First-principles data

ordered Hf0.5Ti0.5Si2 (space group F222) / MACE-MPA-0 (machine-learned potential) / volume 15.2 Å³/atom